Compound	System	Method	Remark	Result
hydroxylated monoclinic HfO2(-111), with 2.3 terminal OH, 2.3 bridging OH and 2.3 H2O per nm²	surface O atom (bonded to H and Hf, and to Mo of the adsorbate; accepting an H bond from O; level with the adsorbate-free surface's top heavy atom) beside intact adsorbed MoO2Cl2, coverage 0.76 per nm²	r2SCAN+rVV10	a bond of the surface opens	bond distance R(O–H) 0.96 angstrom; bond distance R(O–Hf) 2.24 angstrom; d(O–Mo_ads) 2.25 angstrom; accepted H-bond length (H···acceptor, O donor) 1.59 angstrom
gas-phase abstraction reaction of F atoms with AlH(CH₃)₂ to give AlH(CH₂)(CH₃) and HF	-	transition-state theory with Eckart tunneling on PBE0-D3(BJ)//ωB97X-D3(BJ)	in ωB97M-V at 300 °C it's limited by collisions, so only an upper bound; overstated, as the saddle lies below the reactants; the pair may be trapped as a complex	log10 of the bimolecular rate constant in cm³/(molecule·s) at 100 °C (high-pressure limit) -9.2; log10 of the bimolecular rate constant in cm³/(molecule·s) at 200 °C (high-pressure limit) -9.2; log10 of the bimolecular rate constant in cm³/(molecule·s) at 300 °C (high-pressure limit) -9.1; log10 of the bimolecular rate constant in cm³/(molecule·s) at 400 °C (high-pressure limit) -9.1